Simulation summary

crystal	space group	system	functional	remark	surface energy [J/m²]	experiment
AuScGe	No. 186	(10-10) slab, 11.2 Å thick film	MACE-MPA-0 (machine-learned potential)	-	1.3	-
MoTaN2	No. 164	(10-10) slab, 7.5 Å thick film	SevenNet-l3i5 (machine-learned potential)	-	1.3	-
monoclinic CoGe	No. 12	(100) slab, 17.1 Å thick film	MACE-MPA-0 (machine-learned potential)	-	1.7	-
LiMgN	Pnma	(001) surface, 7.5 Å film	DFT (PBE)	doubtful: it includes the strain energy of another functional's geometry	1.8	-
body-centered cubic W	-	(110) slab, 13.5 Å thick film	PET-MAD-S 1.6 (machine-learned potential)	-	3.5	W (Im-3m): mean surface energy = 2.9 J/m² (crystal-vapor)
FeCoSi4	R-3m	(11-20) surface, 5.7 Å film	DFT (PBEsol)	doubtful	1.8	-
rock-salt BaS	Fm-3m	(110) surface, 11.4 Å film	PBEsol+D3(BJ)	-	1.0	-
ordered Si2.5Ge1.5C	No. 119	(100) slab, 3.6 Å thick film	PET-OMAD-S (machine-learned potential)	-	0.9	-
Ga2AlP3	P3m1	(11-20) surface, 5.8 Å film	DFT-LDA	doubtful: it includes the strain energy of another functional's geometry	1.1	-
ordered PtGe0.5Si0.5	No. 11	(010) slab, 7.3 Å thick film	PET-OMat-S (machine-learned potential)	-	1.2	-
L12 Ni3Si	-	(111) slab, 8.0 Å thick film	RPBE	doubtful: it includes the strain energy of another functional's geometry	1.8	-
Li2NaH3	No. 164	(10-10) slab, 13.1 Å thick film	DFT-LDA	doubtful: it includes the strain energy of another functional's geometry	0.9	-
α-WB	No. 141	(110) slab, 6.6 Å thick film	DFT (PBE)	doubtful: it includes the strain energy of another functional's geometry	2.3	-
VTa2CN2	No. 38	(010) slab, 13.6 Å thick film	DFT (PBE)	-	3.3	-
MoTiSi4	No. 22	(110) slab, 6.1 Å thick film	r2SCAN meta-GGA	doubtful: it includes the strain energy of another functional's geometry	2.4	-
α-InCuSe2	-	(110) slab, 6.2 Å thick film	DFT (PBE)	-	0.3	-